{"formula": "bilayer of α-In2Se3 (fourfold side up) on α-In2Se3 (fourfold side down) with its upper layer shifted 1/6 of the cell's long diagonal from AbBcA AcBbA stacking", "case": "at -2% biaxial strain, sites lettered from the bottom, anions in capitals, AbBcA BaCcB is at 1/3", "xc": "r2SCAN+rVV10", "remark": "not checked against measurements; a layer's own planes slip at some shifts, so it may keep its form only by symmetry", "energy relative to AbBcA BaCcB stacking [meV per unit cell]": 50.07, "interlayer spacing between the facing atomic planes [Å]": 3.402, "electrostatic potential step (vacuum above minus below) [mV]": 1.8}